compound, space group, system, theory, mean atomic volume [Å³ per atom]
SnGeSi4, Cm, +1.6% uniaxial strain along [100], MACE-MPA-0 (machine-learned potential), 24.9
Pt2Ir2SiGe3, #6, -, LDA, 15.3
half-Heusler TiCoSb, F-43m, -2% biaxial strain in the (111) plane, PBE, 16.8
ZnSnO3, #155, (0001) in-plane biaxial strain of +2%, rigid-ion Morse (force field), 11.4
Ga3AlN4, #156, -, r²SCAN, 11.2
GeSi2N4, #6, under an applied pressure of 5 GPa, PBEsol, 11.0
Y4Bi2NbSbO14, #12, -, SevenNet-0 (machine-learned potential), 14.2
Cs4TiSnCl12, #123, under an applied pressure of 2 GPa, CHGNet 0.3.0 (machine-learned potential), 28.7
Rb2Au2Zr2PN3, Fmm2, -, PBE, 26.4
BaSrZr2O6, #123, -, LDA, 14.1
Y6ScInN8, #10, (001) in-plane biaxial strain of +0.5%, PET-OMat-S (machine-learned potential), 14.2
YGaN2, #115, -, SevenNet-l3i5 (machine-learned potential), 15.0